At the HSE06 hybrid DFT level, Sn on the Zr site in TaTi2ZrN4 [P2/m] (1/4 substitution) shows a density of states within about 0.4 eV of the Fermi level of 0.331 states/eV per atom. At the DFT (PBEsol) level, PbCo11Si4 [Pm-3m] shows a density of states within about 0.4 eV of the Fermi level of 1.156 states/eV per atom, a spin polarisation near the Fermi level of -56.42 %, a largest spin moment on one atom of 1.433 μB, a magnetocrystalline anisotropy (positive for an easy axis) of 0.000 meV/atom, a magnetocrystalline anisotropy per volume (positive for an easy axis) of 0.000 MJ/m³ and an orbital moment of the most magnetic element of 0.066 μB. At the DFT (PBEsol) level, Ir5Hf3 [Pbam] shows a density of states within about 0.4 eV of the Fermi level of 0.427 states/eV per atom. At the r2SCAN meta-GGA level, a neutral C vacancy in ScY2MgC [P4/mmm] (30-atom simulation cell) shows a density of states within about 0.4 eV of the Fermi level of 0.803 states/eV per atom.